First-principles data

## a-SiOₓ (x = 1.5, Si₄₄O₆₆ model), reaction Si-Si + NH3 → Si-NH2 + H-Si of one molecule with one Si-Si bond, at one 2.36 Å bond picked for a low product, with the attacked Si bonded to 2 O and 2 Si, and the leaving Si to 2 O and 2 Si at angles of 97°, 115° and 117° to the bond
r2SCAN+rVV10 results
remark: this method missed its lab check on reaction energies; the glass is a bond-switching model
ΔGr (T = 25 °C, pi = 1 bar for every gas): -1.19 eV
ΔGr (T = 400 °C, pi = 1 bar for every gas): -0.60 eV
ΔGr (T = 900 °C, pi = 1 bar for every gas): 0.13 eV

## organosilicate glass (SiCOH) with one methyl group to each Si (modelled as Si22C22O33H66), reaction Si-O + HBr → Si-Br + H-O of one molecule with one Si-O bond, at one 1.65 Å bond picked for a low product, with the attacked Si bonded to 3 O and 1 C, and the leaving O to 2 Si at an angle of 128° to the bond
r2SCAN+rVV10 results
remark: this method missed its lab check on reaction energies; the glass is a bond-switching model
ΔGr (T = 25 °C, pi = 1 bar for every gas): 0.30 eV
ΔGr (T = 400 °C, pi = 1 bar for every gas): 0.84 eV
ΔGr (T = 900 °C, pi = 1 bar for every gas): 1.53 eV

## non-crystalline SiOCN with 11 atom % H (represented by Si₄₀O₄₀N₁₈C₁₀H₁₄), reaction Si-N + HCl → Si-Cl + H-N of one molecule with one Si-N bond, one site chosen for a low-lying product: 1.75 Å bond, attacked Si with 2 O and 2 N neighbors, leaving N with 3 Si neighbors, angles to the bond 125° and 126°
r2SCAN+rVV10 results
remark: this method missed its lab check on reaction energies; the glass is a bond-switching model
ΔGr (T = 25 °C, pi = 1 bar for every gas): -0.54 eV
ΔGr (T = 400 °C, pi = 1 bar for every gas): 0.03 eV
ΔGr (T = 900 °C, pi = 1 bar for every gas): 0.78 eV

## amorphous Zr2Al2O7, reaction Zr-O + H2O → Zr-OH + H-O of one molecule with one Zr-O bond, at one 2.23 Å bond picked for a low transition state, with the attacked Zr bonded to 7 O, and the leaving O to 3 Zr at angles of 87° and 146° to the bond
r2SCAN+rVV10 results
remark: this method missed its lab check on reaction energies; a learned potential made the glass; other bonds change too; the search is unsure in glasses with a metal; the molecule falls apart with no barrier
ΔGr (T = 25 °C, pi = 1 bar for every gas): -0.37 eV
ΔGr (T = 400 °C, pi = 1 bar for every gas): 0.31 eV
ΔGr (T = 900 °C, pi = 1 bar for every gas): 1.20 eV

## amorphous-phase Al₂O₃, reaction Al-O + H2S → Al-SH + H-O of one molecule with one Al-O bond, one typical bond, r = 1.77 Å, θ(Al–O–Al) = 127°/130° to it, nearest neighbors of attacked Al: 5 O, of leaving O: 3 Al
r2SCAN+rVV10 results
remark: this method missed its lab check on reaction energies; a learned potential made the glass; other bonds change too; the search is unsure in glasses with a metal; the molecule falls apart with no barrier; the attacked bond doesn't fully break; includes a lasting rearrangement of the glass
ΔGr (T = 25 °C, pi = 1 bar for every gas): 4.26 eV
ΔGr (T = 400 °C, pi = 1 bar for every gas): 4.92 eV
ΔGr (T = 900 °C, pi = 1 bar for every gas): 5.75 eV

## hydrogenated amorphous silicon carbonitride (a-SiCN:H, 39 at.% H, Si₃₆N₂₂C₂₈H₅₄ cell), reaction Si-N + HBr → Si-Br + H-N of one molecule with one Si-N bond, attack at Si bearing 3 N and 1 C, one 1.77 Å bond chosen as representative, leaving N attached to 3 Si with its other bonds 118° and 122° from it
r2SCAN+rVV10 results
remark: this method missed its lab check on reaction energies; the glass is a bond-switching model
ΔGr (T = 25 °C, pi = 1 bar for every gas): -0.09 eV
ΔGr (T = 400 °C, pi = 1 bar for every gas): 0.49 eV
ΔGr (T = 900 °C, pi = 1 bar for every gas): 1.24 eV

## hydrogenated amorphous silicon carbide (SiC:H) with 42% H (modelled as Si40C44H60), reaction Si-H + H2O → Si-OH + H2 of one molecule with one Si-H bond, at one 1.49 Å bond picked for a low product, with the attacked Si bonded to 1 H and 3 C, and the leaving H to 1 Si
r2SCAN+rVV10 results
remark: this method missed its lab check on reaction energies; the glass is a bond-switching model
ΔGr (byproduct removed to the gas phase, T = 25 °C, pi = 1 bar for every gas): -1.08 eV
ΔGr (byproduct removed to the gas phase, T = 400 °C, pi = 1 bar for every gas): -0.96 eV
ΔGr (byproduct removed to the gas phase, T = 900 °C, pi = 1 bar for every gas): -0.86 eV

## amorphous SiO2, reaction Si-O + HBr → Si-Br + H-O of one molecule with one Si-O bond, at one 1.6 Å bond picked as typical, with the attacked Si bonded to 4 O, and the leaving O to 2 Si at an angle of 165° to the bond
r2SCAN+rVV10 results
remark: this method missed its lab check on reaction energies; a learned potential made the glass; the attacked bond doesn't fully break
ΔGr (T = 25 °C, pi = 1 bar for every gas): 1.82 eV
ΔGr (T = 400 °C, pi = 1 bar for every gas): 2.41 eV
ΔGr (T = 900 °C, pi = 1 bar for every gas): 3.17 eV

## hydrogenated amorphous silicon carbonitride (a-SiCN:H, 21 at.% H, Si₄₆N₃₂C₂₆H₂₈ cell), reaction Si-N + NH3 → Si-NH2 + H-N of one molecule with one Si-N bond, one 1.84 Å bond picked for low TS energy and forming Si–N–Si angles of 84° and 132°, with 1 N and 3 C on the attacked Si and 3 Si on the leaving N
r2SCAN+rVV10 results
remark: this method missed its lab check on reaction energies; the glass is a bond-switching model; this glass's gap and easiest reactions may be those of defects
ΔGr (T = 25 °C, pi = 1 bar for every gas): -0.36 eV
ΔGr (T = 400 °C, pi = 1 bar for every gas): 0.28 eV
ΔGr (T = 900 °C, pi = 1 bar for every gas): 1.11 eV

## amorphous-phase Si₂N₂O, reaction Si-O + HBr → Si-Br + H-O of one molecule with one Si-O bond, for one 1.62 Å Si–O bond selected for low transition-state energy, attacked Si coordinated by 2 O and 2 N, leaving O by 2 Si, Si–O–Si angle 120°
r2SCAN+rVV10 results
remark: this method missed its lab check on reaction energies; a learned potential made the glass; the attacked bond doesn't fully break
ΔGr (T = 25 °C, pi = 1 bar for every gas): 1.19 eV
ΔGr (T = 400 °C, pi = 1 bar for every gas): 1.80 eV
ΔGr (T = 900 °C, pi = 1 bar for every gas): 2.59 eV

## amorphous-phase As₂Se₃, reaction As-As + H2O → As-OH + H-As of one molecule with one As-As bond, at one 2.48 Å bond picked as typical, with the attacked As bonded to 2 Se and 1 As, and the leaving As to 2 Se and 1 As at angles of 87° and 88° to the bond
r2SCAN+rVV10 results
remark: this method missed its lab check on reaction energies; a learned potential made the glass
ΔGr (T = 25 °C, pi = 1 bar for every gas): 1.33 eV
ΔGr (T = 400 °C, pi = 1 bar for every gas): 1.93 eV
ΔGr (T = 900 °C, pi = 1 bar for every gas): 2.66 eV

## amorphous-phase La₂Si₂O₇, reaction La-O + HF → La-F + H-O of one molecule with one La-O bond, a single bond of length 2.38 Å selected for low TS energy, target La bound to 6 O, departing O bound to 1 Si plus 2 La at 105° and 138° from the bond
r2SCAN+rVV10 results
remark: this method missed its lab check on reaction energies; a learned potential made the glass; other bonds change too; the search is unsure in glasses with a metal; the molecule falls apart with no barrier; the attacked bond doesn't fully break
ΔGr (T = 25 °C, pi = 1 bar for every gas): -1.42 eV
ΔGr (T = 400 °C, pi = 1 bar for every gas): -0.87 eV
ΔGr (T = 900 °C, pi = 1 bar for every gas): -0.16 eV

## amorphous Si₅₂N₅₆H₁₆ (a model of Si-rich SiN:H at 13 at.% H concentration), reaction Si-H + HF → Si-F + H2 of one molecule with one Si-H bond, at one 1.48 Å bond picked as typical, with the attacked Si bonded to 1 H, 2 N and 1 Si, and the leaving H to 1 Si
r2SCAN+rVV10 results
remark: this method missed its lab check on reaction energies; the glass is a bond-switching model
ΔGr (byproduct removed to the gas phase, T = 25 °C, pi = 1 bar for every gas): -1.38 eV
ΔGr (byproduct removed to the gas phase, T = 400 °C, pi = 1 bar for every gas): -1.29 eV
ΔGr (byproduct removed to the gas phase, T = 900 °C, pi = 1 bar for every gas): -1.21 eV

## amorphous Si₃₆O₇₅H₆ cell representing SiO₂ with one OH per six silicon atoms, reaction Si-OH + HCl → Si-Cl + H2O of one molecule with one Si-OH bond, at one 1.62 Å bond selected for a low transition-state energy, attacked Si coordinated by 4 O, leaving O by 1 H and 1 Si, Si–O–H angle 118°
r2SCAN+rVV10 results
remark: this method missed its lab check on reaction energies; the glass is a bond-switching model
ΔGr (byproduct removed to the gas phase, T = 25 °C, pi = 1 bar for every gas): 0.19 eV
ΔGr (byproduct removed to the gas phase, T = 400 °C, pi = 1 bar for every gas): 0.16 eV
ΔGr (byproduct removed to the gas phase, T = 900 °C, pi = 1 bar for every gas): 0.15 eV

## amorphous-phase SnO₂, reaction Sn-O + HF → Sn-F + H-O of one molecule with one Sn-O bond, attack at the Sn of one SnO5 unit, 1.97 Å bond picked for low final-state energy, leaving O shared by 2 Sn with a bridging angle of 142°
r2SCAN+rVV10 results
remark: this method missed its lab check on reaction energies; a learned potential made the glass; other bonds change too; the search is unsure in glasses with a metal; the molecule splits at another bond first; the attacked bond doesn't fully break
ΔGr (T = 25 °C, pi = 1 bar for every gas): -1.31 eV
ΔGr (T = 400 °C, pi = 1 bar for every gas): -0.70 eV
ΔGr (T = 900 °C, pi = 1 bar for every gas): 0.09 eV

## amorphous-phase Al₂SiO₅, reaction Si-O + H2O → Si-OH + H-O of one molecule with one Si-O bond, at one 1.57 Å bond chosen for a low-energy saddle point, where the Si under attack has 4 O neighbours and the leaving O has 1 Si and 1 Al, its other bond lying at 147° to this one
r2SCAN+rVV10 results
remark: this method missed its lab check on reaction energies; a learned potential made the glass; other bonds change too; the search is unsure in glasses with a metal; the attacked bond doesn't fully break
ΔGr (T = 25 °C, pi = 1 bar for every gas): 0.00 eV
ΔGr (T = 400 °C, pi = 1 bar for every gas): 0.64 eV
ΔGr (T = 900 °C, pi = 1 bar for every gas): 1.47 eV

## amorphous SiOₓ with x = 1.75 (modelled as Si40O70), reaction Si-Si + HF → Si-F + H-Si of one molecule with one Si-Si bond, at one 2.37 Å bond picked for a low transition state, with the attacked Si bonded to 3 O and 1 Si, and the leaving Si to 3 O and 1 Si at angles of 107°, 110° and 112° to the bond
r2SCAN+rVV10 results
remark: this method missed its lab check on reaction energies; the glass is a bond-switching model
ΔGr (T = 25 °C, pi = 1 bar for every gas): -1.12 eV
ΔGr (T = 400 °C, pi = 1 bar for every gas): -0.52 eV
ΔGr (T = 900 °C, pi = 1 bar for every gas): 0.26 eV

## amorphous-phase AlN, reaction Al-N + HBr → Al-Br + H-N of one molecule with one Al-N bond, at one representative 1.9 Å Al–N bond, attacked Al coordinated by 4 N, leaving N by 4 Al at 112°, 116° and 121° to that bond
r2SCAN+rVV10 results
remark: this method missed its lab check on reaction energies; a learned potential made the glass; other bonds change too; the search is unsure in glasses with a metal; the molecule falls apart with no barrier; the attacked bond doesn't fully break
ΔGr (T = 25 °C, pi = 1 bar for every gas): 4.29 eV
ΔGr (T = 400 °C, pi = 1 bar for every gas): 4.94 eV
ΔGr (T = 900 °C, pi = 1 bar for every gas): 5.77 eV

## porous organosilicate glass (SiCOH) with two methyl groups to three Si (modelled as Si27C18O45H54), reaction Si-O + NH3 → Si-NH2 + H-O of one molecule with one Si-O bond, at one 1.62 Å bond picked as typical, with the attacked Si bonded to 3 O and 1 C, and the leaving O to 2 Si at an angle of 141° to the bond
r2SCAN+rVV10 results
remark: this method missed its lab check on reaction energies; the glass is a bond-switching model
ΔGr (T = 25 °C, pi = 1 bar for every gas): 1.11 eV
ΔGr (T = 400 °C, pi = 1 bar for every gas): 1.69 eV
ΔGr (T = 900 °C, pi = 1 bar for every gas): 2.42 eV

## phosphosilicate glass with one P to eight Si (modelled as Si32P4O74), reaction P=O + HF → P(F)-OH of one molecule with one P=O bond, at one 1.46 Å bond picked for a low transition state, with the attacked P bonded to 4 O, and the double bond's O to 1 P
r2SCAN+rVV10 results
remark: this method missed its lab check on reaction energies; the glass is a bond-switching model
ΔGr (T = 25 °C, pi = 1 bar for every gas): 0.36 eV
ΔGr (T = 400 °C, pi = 1 bar for every gas): 0.96 eV
ΔGr (T = 900 °C, pi = 1 bar for every gas): 1.74 eV

## OSG network (SiCOH) of composition Si₃₀C₁₀O₅₅H₃₀ with a third as many CH3 groups as silicon atoms, reaction Si-CH3 + NH3 → Si-NH2 + CH4 of one molecule with one Si-CH3 bond, scission of a representative 1.83 Å bond, with 3 O and 1 C around the attacked silicon and 3 H and 1 Si around the leaving carbon, whose other bonds lie 109°, 111° and 112° from it
r2SCAN+rVV10 results
remark: this method missed its lab check on reaction energies; the glass is a bond-switching model
ΔGr (byproduct removed to the gas phase, T = 25 °C, pi = 1 bar for every gas): -0.67 eV
ΔGr (byproduct removed to the gas phase, T = 400 °C, pi = 1 bar for every gas): -0.65 eV
ΔGr (byproduct removed to the gas phase, T = 900 °C, pi = 1 bar for every gas): -0.62 eV

## non-crystalline SiBCN with 8 atom % H (represented by Si₂₈B₂₄N₅₄C₈H₁₀), reaction Si-N + H2O → Si-OH + H-N of one molecule with one Si-N bond, for cleavage of one typical 1.72 Å bond between the attacked Si center with 3 N and 1 C ligands and a leaving N shared by 1 B and 2 Si at 108 and 117 degrees to that bond
r2SCAN+rVV10 results
remark: this method missed its lab check on reaction energies; the glass is a bond-switching model; other bonds change too; this glass's gap and easiest reactions may be those of defects; the attacked bond doesn't fully break
ΔGr (T = 25 °C, pi = 1 bar for every gas): 1.25 eV
ΔGr (T = 400 °C, pi = 1 bar for every gas): 1.93 eV
ΔGr (T = 900 °C, pi = 1 bar for every gas): 2.81 eV

## amorphous TiO2, reaction Ti-O + HF → Ti-F + H-O of one molecule with one Ti-O bond, at one 2.17 Å bond picked as typical, with the attacked Ti bonded to 6 O, and the leaving O to 3 Ti at angles of 102° and 112° to the bond
r2SCAN+rVV10 results
remark: this method missed its lab check on reaction energies; a learned potential made the glass; other bonds change too; the search is unsure in glasses with a metal; the molecule splits at another bond first; the attacked bond doesn't fully break
ΔGr (T = 25 °C, pi = 1 bar for every gas): 0.56 eV
ΔGr (T = 400 °C, pi = 1 bar for every gas): 1.16 eV
ΔGr (T = 900 °C, pi = 1 bar for every gas): 1.95 eV

## amorphous-phase InGaZnO₄, reaction In-O + H2O → In-OH + H-O of one molecule with one In-O bond, a single bond of length 2.13 Å selected for low TS energy, target In bound to 5 O, departing O bound to 1 Ga plus 2 In at 94° and 120° from the bond
r2SCAN+rVV10 results
remark: this method missed its lab check on reaction energies; a learned potential made the glass; other bonds change too; the search is unsure in glasses with a metal; the attacked bond doesn't fully break
ΔGr (T = 25 °C, pi = 1 bar for every gas): 0.45 eV
ΔGr (T = 400 °C, pi = 1 bar for every gas): 1.09 eV
ΔGr (T = 900 °C, pi = 1 bar for every gas): 1.92 eV